Simulation summary

With vdW-DF-cx, we obtain for Hf5ZrS2Se10 (P1) (remark: doubtful: it includes the strain energy of another functional's geometry) a heat of formation of -1.47 eV/atom.

Calculations on a slab model of the (101) surface of CoIn2 (about 8 Å thick, with Ir for the outermost Co) with DFT-PBEsol yield a net spin moment of 0.10 μB/atom.

Calculations on tetragonal Ta5W4Cu (P4/mmm) with PET-OMAD-S (machine-learned potential) yield a bulk elastic modulus of 218 GPa.

With DFT (r2SCAN), we obtain for an Au substitutional on Zn (AuZn) (site 2 of 5) in trigonal MgZn5Te6 (P3m1) (1 in 15) an energy of substitution of 1.66 eV.